At the DFT-r2SCAN level, MgRh3Ir2 (C2/m, no. 12) shows a (ρλ)_max (worst transport axis) of 16.4 ×10⁻¹⁶ Ω m².
According to DFT-r2SCAN, Sc4IrZn3 (P4/mmm) has a (ρλ)_max (worst transport axis) of 14.0 ×10⁻¹⁶ Ω m² and a spin polarisation of the current of 11 %.
At the DFT-r2SCAN level, Ag5Au5Al2 (C2/m, no. 12) shows a (ρλ)_max (worst transport axis) of 13.4 ×10⁻¹⁶ Ω m².
According to DFT-r2SCAN, YPt3Zn2 (P63/mmc, no. 194) has a (ρλ)_max (worst transport axis) of 21.0 ×10⁻¹⁶ Ω m².
According to DFT-r2SCAN, CaCoB4 (Pbam, no. 55) has a (ρλ)_max (worst transport axis) of 60.6 ×10⁻¹⁶ Ω m².
According to DFT-r2SCAN, Mg6PdSb2 (P-62m) has a (ρλ)_max (worst transport axis) of 20.3 ×10⁻¹⁶ Ω m².
According to DFT-r2SCAN, Ti2NbP (Cmcm, no. 63) has a (ρλ)_max (worst transport axis) of 21.0 ×10⁻¹⁶ Ω m².
At the DFT-r2SCAN level, ScZr2Pd (I4/mmm, no. 139) shows a (ρλ)_max (worst transport axis) of 21.2 ×10⁻¹⁶ Ω m².